crystal, symmetry, case, method, result
Rh3Ga5, P-1, "(001) surface, ending in RhGa over RhGa and, on the other side, ending in Ga over Rh", r2SCAN meta-GGA, average surface energy of the two slab faces 1.45 J/m^2; directionally averaged mean tensile surface stress f 2.0 N/m
ScAlGe, Cmcm, "(001) surface, ending in ScGe over Al and, on the other side, ending in Al over ScGe", r2SCAN meta-GGA, average surface energy of the two slab faces 1.23 J/m^2; directionally averaged mean tensile surface stress f 1.8 N/m
ZrMnSi2, Immm, "(001) surface, ending in Si over Si and 4 Mn and, on the other side, ending in ZrSi2 over 2 Zr", r2SCAN meta-GGA, average surface energy of the two slab faces 1.98 J/m^2; directionally averaged mean tensile surface stress f 1.0 N/m
tetragonal ordered NbGe₀.₅Si₀.₅Sb (1 0 1) surface, "P4̄m2, No. 115", "outermost layer a half-occupied layer of Sb, subsurface Ge and, on the other side, outermost layer a half-occupied layer of Sb, subsurface Sb and Si", r2SCAN meta-GGA, average surface energy of the two slab faces 1.60 J/m^2; directionally averaged mean tensile surface stress f 1.9 N/m
tetragonal Sr₂AuGa₇ (1 1 2) surface, "P4mm, No. 99", "outermost layer AuGa, subsurface Sr₂Ga₄ and, on the other side, outermost layer 2 Ga, subsurface Sr₂Ga₄", r2SCAN meta-GGA, average surface energy of the two slab faces 0.78 J/m^2; directionally averaged mean tensile surface stress f 1.4 N/m
spinel Y₂CdS₄ (1 0 0) surface, -, "outermost layer a half-occupied layer of Cd, subsurface Y₂S₄", r2SCAN+rVV10, average surface energy of the two slab faces 0.76 J/m^2; occupied surface-state energy referenced to the valence band top 0.15 eV; directionally averaged mean tensile surface stress f 0.6 N/m
orthorhombic CoSn₂O₅ (0 0 1) surface, "Cmcm, No. 63", "outermost layer CoO, subsurface O and, on the other side, outermost layer O, subsurface SnO", r2SCAN+U, average surface energy of the two slab faces 1.17 J/m^2; unoccupied surface-state depth (Ec − Ess) 0.40 eV; directionally averaged mean tensile surface stress f 0.6 N/m
orthorhombic Y₆Co₂Zn (1 0 1) surface, "Immm, No. 71", "outermost layer Zn, subsurface YCo and, on the other side, outermost layer YCo, subsurface 2 Y", r2SCAN meta-GGA, average surface energy of the two slab faces 1.16 J/m^2; directionally averaged mean tensile surface stress f 0.8 N/m
triclinic W₃TeO₁₂ (0 1 0) surface, "P1, No. 1", "outermost layer O, subsurface 2 O and, on the other side, outermost layer O, subsurface TeO₂", r2SCAN meta-GGA, average surface energy of the two slab faces 1.42 J/m^2; directionally averaged mean tensile surface stress f -1.3 N/m
Y4PdGa12, Im-3m, "(100) surface, ending in half a plane of Ga over Y4Ga2 and, on the other side, ending in half a plane of Ga over PdGa8", r2SCAN meta-GGA, average surface energy of the two slab faces 1.24 J/m^2; directionally averaged mean tensile surface stress f 1.3 N/m
monoclinic Sr₆Mg₇H₂₆ (0 0 1) surface, "C2/m, No. 12", "outermost layer 2 H, subsurface 2 Mg and, on the other side, outermost layer Sr, subsurface 2 H", r2SCAN meta-GGA, average surface energy of the two slab faces 0.60 J/m^2; occupied surface-state energy referenced to the valence band top 0.16 eV; directionally averaged mean tensile surface stress f 0.2 N/m
monoclinic W₂As₃ (2 0 1̄) surface, "C2/m, No. 12", "outermost layer As, subsurface As and W and, on the other side, outermost layer As, subsurface W", r2SCAN meta-GGA, average surface energy of the two slab faces 1.47 J/m^2; directionally averaged mean tensile surface stress f 1.9 N/m
tetragonal Cu₂ZnGaTe₄ (1 0 1) surface, "I4̄2m, No. 121", "outermost layer Zn, subsurface Te and, on the other side, outermost layer Te, subsurface Cu, Te and Ga", r2SCAN+rVV10, average surface energy of the two slab faces 0.65 J/m^2; directionally averaged mean tensile surface stress f 0.3 N/m
orthorhombic La₆Sn₂Si (0 0 1) surface, "Amm2, No. 38", "outermost layer 2 La, subsurface 2 Sn and, on the other side, outermost layer La, subsurface 2 La", r2SCAN meta-GGA, average surface energy of the two slab faces 0.79 J/m^2; directionally averaged mean tensile surface stress f 1.1 N/m
L12 ScPt3, Pm-3m, "(100) surface, ending in ScPt over 2 Pt and, on the other side, ending in 2 Pt over ScPt", r2SCAN meta-GGA, average surface energy of the two slab faces 2.23 J/m^2; directionally averaged mean tensile surface stress f 2.0 N/m
Hg2SnSiP4, I-4, "(110) surface, ending in HgSiP2 over P and, on the other side, ending in P over HgSn", r2SCAN meta-GGA, average surface energy of the two slab faces 0.65 J/m^2; directionally averaged mean tensile surface stress f 0.7 N/m
hexagonal PuNi₅ (101̄1) surface, "P6/mmm, No. 191", "outermost layer Ni, subsurface Ni and Ni and, on the other side, outermost layer PuNi₂, subsurface Ni", r2SCAN meta-GGA, average surface energy of the two slab faces 2.11 J/m^2; directionally averaged mean tensile surface stress f 1.7 N/m
tetragonal TiCuGe₂ (0 0 1) surface, "P4/nmm, No. 129", "outermost layer 2 Ge, subsurface Ti and, on the other side, outermost layer Ti, subsurface Ge", r2SCAN meta-GGA, average surface energy of the two slab faces 1.57 J/m^2; directionally averaged mean tensile surface stress f 0.7 N/m
trigonal barium tetragermanate (101̄1) surface, "P321, No. 150", "outermost layer a half-occupied layer of O, subsurface Ge and, on the other side, outermost layer a half-occupied layer of O, subsurface Ge₂O₃", r2SCAN meta-GGA, average surface energy of the two slab faces 1.27 J/m^2; directionally averaged mean tensile surface stress f 0.4 N/m
hexagonal Zr₂NiP₂ (0001) surface, "P6₃/mmc, No. 194", "outermost layer NiP, subsurface Zr and, on the other side, outermost layer Zr, subsurface P", r2SCAN meta-GGA, average surface energy of the two slab faces 2.41 J/m^2; directionally averaged mean tensile surface stress f 1.0 N/m
hexagonal CrVS₄ (0001) surface, "P6̄m2, No. 187", "outermost layer S, subsurface Cr and, on the other side, outermost layer S, subsurface V", r2SCAN+rVV10, average surface energy of the two slab faces 0.18 J/m^2; cleavage energy per unit area 23.0 meV Å⁻²; directionally averaged mean tensile surface stress f 0.0 N/m
pyrochlore bismuth iridate (1 1 0) surface, -, "outermost layer 2 O, subsurface BiIr and, on the other side, outermost layer BiIrO₃, subsurface 2 O", r2SCAN meta-GGA, average surface energy of the two slab faces 1.30 J/m^2; directionally averaged mean tensile surface stress f 1.3 N/m
Bi2FeO6, P42/mnm, "(101) surface, ending in O over BiO and BiO and, on the other side, ending in O over FeO", r2SCAN meta-GGA, average surface energy of the two slab faces 0.72 J/m^2; directionally averaged mean tensile surface stress f 0.1 N/m
cubic Nb₆Co₁₆Si₇ (1 1 0) surface, "Fm3̄m, No. 225", "outermost layer 2 Co, subsurface 2 Nb and, on the other side, outermost layer Nb₂Co₈Si₃, subsurface 2 Co", r2SCAN meta-GGA, average surface energy of the two slab faces 2.56 J/m^2; directionally averaged mean tensile surface stress f 2.2 N/m
La3NiIr2Zn3, P-62m, "(0001) surface, ending in Ir2Zn3 over La3Ni and, on the other side, ending in La3Ni over Ir2Zn3", r2SCAN meta-GGA, average surface energy of the two slab faces 1.36 J/m^2; directionally averaged mean tensile surface stress f 1.2 N/m
tetragonal ordered W₀.₇₅Mo₀.₂₅ (1 0 0) surface, "P4/mmm, No. 123", "outermost layer 2 W, subsurface WMo and, on the other side, outermost layer WMo, subsurface 2 W", r2SCAN meta-GGA, average surface energy of the two slab faces 3.40 J/m^2; directionally averaged mean tensile surface stress f 4.0 N/m
monoclinic Cu₂HgSnTeS₃ (2 0 1̄) surface, "Cm, No. 8", "outermost layer Cu₂TeS, subsurface HgS₂ and, on the other side, outermost layer Sn, subsurface HgS₂", r2SCAN meta-GGA, average surface energy of the two slab faces 0.38 J/m^2; directionally averaged mean tensile surface stress f 1.0 N/m
tetragonal Sc₃CoIn₂ (0 0 1) surface, "P4/mmm, No. 123", "outermost layer Sc, subsurface Co and, on the other side, outermost layer In, subsurface Sc and In", r2SCAN meta-GGA, average surface energy of the two slab faces 1.36 J/m^2; directionally averaged mean tensile surface stress f 1.3 N/m
tetragonal Ta₄CoP (1 0 0) surface, "P4/mcc, No. 124", "outermost layer P, subsurface Ta and, on the other side, outermost layer Ta, subsurface Ta and Co", r2SCAN meta-GGA, average surface energy of the two slab faces 2.72 J/m^2; directionally averaged mean tensile surface stress f 2.4 N/m
orthorhombic Y₃Mg₂RhIr₂In (0 1 0) surface, "Amm2, No. 38", "outermost layer a half-occupied layer of Mg, subsurface Ir and, on the other side, outermost layer a half-occupied layer of Mg, subsurface YRhIn", r2SCAN meta-GGA, average surface energy of the two slab faces 1.28 J/m^2; directionally averaged mean tensile surface stress f 1.3 N/m
tetragonal Ti₃MnFe₂ (0 0 1) surface, "P4/mmm, No. 123", "outermost layer Mn, subsurface Ti and, on the other side, outermost layer Ti, subsurface Fe, Ti and Fe", r2SCAN meta-GGA, average surface energy of the two slab faces 1.87 J/m^2; directionally averaged mean tensile surface stress f -0.3 N/m
orthorhombic ordered Sr₀.₅Ca₀.₅PdSn₂ (1 0 0) surface, "Amm2, No. 38", "outermost layer a half-occupied layer of Sn, subsurface CaPd and, on the other side, outermost layer a half-occupied layer of Sn, subsurface Sn and SrPd", r2SCAN meta-GGA, average surface energy of the two slab faces 0.78 J/m^2; directionally averaged mean tensile surface stress f 1.0 N/m